DFT results

## EuZrNbB6 (space group P6mm)
r²SCAN results
calculated band gap: 0.0 eV

## Ca3CdO4 (space group Cmmm)
HSE06 results
calculated band gap: 4.2 eV

## Cs2NaLaI6 (space group Fm-3m)
HSEsol results
calculated band gap: 4.2 eV

## LiLu5Ti2O12 (space group P2_1/c)
r2SCANh results
calculated band gap: 4.8 eV

## RbMn2TcN4 (space group I-42m)
PBE0 results
calculated band gap: 1.5 eV

## SrHg5In (space group I-4m2)
r²SCAN results
calculated band gap: 0.0 eV

## UNCl3 (space group Cmcm)
HSE06 results
calculated band gap: 2.7 eV

## Na2As2Se3S (space group P1)
HSE06 results
calculated band gap: 1.8 eV

## Sr2UZrO6 (space group P2_1/c)
r2SCAN+U results
calculated band gap: 1.6 eV

## elpasolite K2LiAlF6
an optimally tuned hybrid results
calculated band gap: 13.8 eV

## NaLiTiO3 (space group C2)
HSE06 results
calculated band gap: 4.9 eV

## U2Os3Si (space group P63/mmc)
r²SCAN results
calculated band gap: 0.0 eV